compound; space group; case; theory; remark; result
α-quartz SiO2; P3221; B on Si's site next to N on O's site, charge -1, spin 1/2, about C1 symmetry, nucleus: O with 1 B at 1.47 Å and 1 Si at 1.58 Å, 2.43 Å from the atom with the most spin; PBEsol on HSE06 geometries; -; "¹⁷O Fermi contact term -1.72 MHz; ¹⁷O axial hyperfine parameter b with A∥ = a + 2b -5.99 MHz; quadrupolar coupling constant χ of oxygen-17 -5.61 MHz; Voronoi atomic spin population ρ 0.034 electrons"
monoclinic zirconium oxide; P21/c, monoclinic; Zr(i), charge +1, spin 1/2, about C1 symmetry, nucleus: O with 5 Zr at 2.16 to 2.44 Å and 1 O at 2.45 Å, 2.44 Å from the atom with the most spin; HSE06 hybrid DFT; -; "¹⁷O Fermi contact term -9.87 MHz; ¹⁷O axial hyperfine parameter b with A∥ = a + 2b -0.84 MHz; quadrupolar coupling constant χ of oxygen-17 -2.26 MHz; asymmetry parameter η 0.40; Voronoi atomic spin population ρ 0.009 electrons; s contribution to the site's PAW-sphere spin magnetisation 0.001 electrons"
indium gallium zinc oxide; P2/m, monoclinic; N(O)–Al(Ga) complex, Ga and Zn ordered in rows, charge +2, spin 1/2, on the O site with 2 Ga and 2 Zn at a mean 1.99 Å, about Cs symmetry, nucleus: O with 2 Ga at 1.86 to 1.93 Å and 1 Zn at 2.06 Å, 3.09 Å from the atom with the most spin, mean of 2 alike; DD-PBE0 on HSE06 geometries; -; "¹⁷O Fermi contact term -4.06 MHz; ¹⁷O axial hyperfine parameter b with A∥ = a + 2b -1.94 MHz; quadrupolar coupling constant χ of oxygen-17 4.03 MHz; Voronoi atomic spin population ρ 0.010 electrons"
4H-carborundum; -; O(i)–F(C) complex, 4H polytype, charge 0, spin 1/2, on the quasi-cubic site of C, about Cs symmetry, nucleus: O with 2 Si at 1.64 to 1.65 Å, part of the defect, 2.79 Å from the atom with the most spin; PBEsol on HSE06 geometries; probably depends on the cell's size; "¹⁷O Fermi contact term -47.4 MHz; ¹⁷O axial hyperfine parameter b with A∥ = a + 2b -1.52 MHz; quadrupolar coupling constant χ of oxygen-17 -5.62 MHz; Voronoi atomic spin population ρ 0.021 electrons"
ordered Hf0.5Zr0.5O2; Pc, monoclinic; V(Zr), polar orthorhombic phase, Hf and Zr in alternate (001) planes, charge -3, spin 1/2, about C1 symmetry, nucleus: O with 2 Hf at 2.16 to 2.28 Å, 2 Zr at 2.17 to 2.28 Å and 1 O at 2.20 Å, 2.2 Å from the atom with the most spin; PBEsol on HSE06 geometries; this charge is never the stable one; "¹⁷O Fermi contact term -39.2 MHz; ¹⁷O axial hyperfine parameter b with A∥ = a + 2b -34.0 MHz; quadrupolar coupling constant χ of oxygen-17 -3.04 MHz; Voronoi atomic spin population ρ 0.212 electrons"
rutile (titania); -; Fe(Ti), charge +2, spin 2, about Cs symmetry, nucleus: O with 1 Fe at 1.76 Å and 2 Ti at 2.08 to 2.18 Å, 1.76 Å from the atom with the most spin, mean of 2 alike; PBEsol on HSE06 geometries; -; "¹⁷O Fermi contact term -3.57 MHz; ¹⁷O axial hyperfine parameter b with A∥ = a + 2b -8.32 MHz; quadrupolar coupling constant χ of oxygen-17 -3.92 MHz; Voronoi atomic spin population ρ 0.287 electrons"
alpha-quartz germanium oxide; -; H(i), charge 0, spin 1/2, about C1 symmetry, nucleus: O with 2 Ge at 1.74 to 1.82 Å, 1.82 Å from the atom with the most spin; r2SCAN on HSE06 geometries; "this charge is never the stable one; in a test radical the isotropic part was over 25% off the all-electron value"; "¹⁷O Fermi contact term -79.7 MHz; ¹⁷O axial hyperfine parameter b with A∥ = a + 2b -27.8 MHz"
monoclinic hafnium dioxide; -; N(O)–N(O) complex, charge +3, spin 1/2, on the O site with 3 Hf at a mean 2.08 Å and the O site with 3 Hf at a mean 2.08 Å, about C1 symmetry, nucleus: O with 4 Hf at 2.14 to 2.24 Å, 2.6 Å from the atom with the most spin; HSE06 hybrid DFT; -; "¹⁷O Fermi contact term -2.84 MHz; ¹⁷O axial hyperfine parameter b with A∥ = a + 2b -1.43 MHz; quadrupolar coupling constant χ of oxygen-17 -0.93 MHz; asymmetry parameter η 0.11; Voronoi atomic spin population ρ 0.010 electrons; site-projected net spin of p character (PAW sphere) 0.005 electrons"
monoclinic gallia; -; V(Ga)–Si(Ga) complex, charge -1, spin 1/2, on the Ga site with 4 O at a mean 1.84 Å and the Ga site with 4 O at a mean 1.84 Å, about Cs symmetry, nucleus: O with 3 Ga at 1.84 to 1.95 Å, 2.47 Å from the atom with the most spin; DD-PBE0 on HSE06 geometries; this charge is never the stable one; "¹⁷O Fermi contact term -10.8 MHz; ¹⁷O axial hyperfine parameter b with A∥ = a + 2b -8.10 MHz; quadrupolar coupling constant χ of oxygen-17 5.79 MHz; Voronoi atomic spin population ρ 0.043 electrons"
tetragonal strontium titanium oxide; -; V(Ti), charge -3, spin 1/2, about C1 symmetry, nucleus: O with 2 Ti at 1.90 to 2.06 Å and 3 Sr at 2.68 to 2.83 Å, 5.12 Å from the atom with the most spin; PBEsol on HSE06 geometries; "this charge is never the stable one; some of the distortion may be the host's own"; "¹⁷O Fermi contact term -3.26 MHz; ¹⁷O axial hyperfine parameter b with A∥ = a + 2b -6.32 MHz; quadrupolar coupling constant χ of oxygen-17 -0.91 MHz; Voronoi atomic spin population ρ 0.041 electrons"
α-Al2O3; R-3c; Si on Al's site next to a vacancy of Al, charge +1, spin 3/2, about C3 symmetry, nucleus: O with 4 Al at 1.86 to 2.07 Å, 2.28 Å from the atom with the most spin, mean of 3 alike; HSE06 hybrid DFT; the ground state is unsure; "¹⁷O Fermi contact term -11.7 MHz; ¹⁷O axial hyperfine parameter b with A∥ = a + 2b -8.85 MHz; quadrupolar coupling constant χ of oxygen-17 3.53 MHz; asymmetry parameter η 0.80; Voronoi atomic spin population ρ 0.152 electrons; s contribution to the site's PAW-sphere spin magnetisation 0.005 electrons"
c-indium sesquioxide; -; S(O), charge +3, spin 1/2, about C1 symmetry, nucleus: O with 4 In at 2.07 to 2.31 Å, 3.26 Å from the atom with the most spin; DD-PBE0 on HSE06 geometries; this charge is never the stable one; "¹⁷O Fermi contact term -5.40 MHz; ¹⁷O axial hyperfine parameter b with A∥ = a + 2b -9.65 MHz; quadrupolar coupling constant χ of oxygen-17 -1.85 MHz; Voronoi atomic spin population ρ 0.056 electrons"
aluminium nitride; -; V(Al)–O(N) complex, charge 0, spin 1, about Cs symmetry, nucleus: O with 3 Al at 1.82 Å, part of the defect, 3.55 Å from the atom with the most spin; r2SCAN on HSE06 geometries; in a test radical the isotropic part was over 25% off the all-electron value; "¹⁷O Fermi contact term 1.28 MHz; ¹⁷O axial hyperfine parameter b with A∥ = a + 2b 0.11 MHz"
wurtzite ZnO; P63mc; N on O's site next to a vacancy of Zn, charge 0, spin 1/2, about C1 symmetry, nucleus: O with 4 Zn at 1.96 to 2.02 Å, 3.0 Å from the atom with the most spin; PBEsol on HSE06 geometries; this charge is never the stable one; "¹⁷O Fermi contact term -15.9 MHz; ¹⁷O axial hyperfine parameter b with A∥ = a + 2b -3.62 MHz; quadrupolar coupling constant χ of oxygen-17 -0.38 MHz; Voronoi atomic spin population ρ 0.023 electrons"